Calculated properties

With DFT-PBE, we obtain for CdZn5O6 (space group Cm) (+1.6% biaxial strain in the (100) plane) a longest Cd bond length in the first coordination shell of 2.230 Å and an εzz (z normal to the (100) plane) of -1.727 %.
Calculations on Sn5Cd3O8 (space group Cm) (+2.4% biaxial strain in the (001) plane) with rVV10 yield a longest Cd bond length in the first coordination shell of 2.756 Å and an εzz (z normal to the (001) plane) of -4.336 %.
Calculations on CdSnO3 (space group C2/m, #12) (-1% equibiaxial strain in (010)) with DFT-PBE yield a longest Cd bond length in the first coordination shell of 2.239 Å and an εzz (z normal to the (010) plane) of 0.657 %.
With DFT-PBEsol, we obtain for Cd6ZnSTe6 (space group Cm, #8) (+0.5% equibiaxial strain in (100)) a longest Cd bond length in the first coordination shell of 2.825 Å and an εzz (z normal to the (100) plane) of -0.427 %.
With DFT-PBEsol, we obtain for CdIn2O4 (space group Imma, #74) (+1.5% equibiaxial strain in (001)) a longest Cd bond length in the first coordination shell of 2.311 Å and an εzz (z normal to the (001) plane) of -2.090 %.
Calculations on ordered CdS0.75Se0.25 (space group Amm2, #38) (uniaxial [010] strain of +3%) with DFT-PBE yield a longest Cd bond length in the first coordination shell of 2.676 Å and an average transverse strain of -1.052 %.
With DFT-PBEsol, we obtain for Cd3PSb (space group Pmm2, #25) a longest Cd bond length in the first coordination shell of 3.510 Å.
Calculations on ZnCdSSe (space group Pm) (+2% uniaxial strain along [010]) with DFT-r2SCAN yield a longest Cd bond length in the first coordination shell of 2.639 Å and an average transverse strain of -0.645 %.
With DFT-PBEsol, we obtain for FeCd13 (space group C2/m) (-1.5% uniaxial strain along [010]) a longest Cd bond length in the first coordination shell of 3.595 Å and an average transverse strain of 0.602 %.
Calculations on Cd4HfSnO8 (space group P2/m, #10) (under 7.5 GPa) with DFT-r2SCAN yield a longest Cd bond length in the first coordination shell of 2.486 Å and a ΔV/V0 of -4.350 %.
With DFT-PBEsol, we obtain for Cd3MgSn2O8 (space group Pm) (-1% biaxial strain in the (100) plane) a longest Cd bond length in the first coordination shell of 2.471 Å and an εzz (z normal to the (100) plane) of 0.847 %.
Calculations on MgCdZn2O4 (space group Amm2) (+1.6% uniaxial strain along [010]) with DFT-PBEsol yield a longest Cd bond length in the first coordination shell of 2.225 Å and an average transverse strain of -0.468 %.
Calculations on ordered Mg0.5Cd0.5F2 (space group Cmmm, #65) (+0.5% equibiaxial strain in (001)) with DFT-PBEsol yield a longest Cd bond length in the first coordination shell of 2.243 Å and an εzz (z normal to the (001) plane) of -0.452 %.
With DFT-PBEsol, we obtain for ordered Mg0.125Cd0.125Zn0.75O (space group Cm, #8) (+0.5% equibiaxial strain in (001)) a longest Cd bond length in the first coordination shell of 2.170 Å and an εzz (z normal to the (001) plane) of -0.584 %.
With DFT-PBEsol, we obtain for Pb5CdTe6 (space group C2/m) (-2% uniaxial strain along [100]) a longest Cd bond length in the first coordination shell of 3.060 Å and an average transverse strain of 0.670 %.
With DFT-PBE, we obtain for MgCd3Se4 (space group Amm2) a longest Cd bond length in the first coordination shell of 2.691 Å.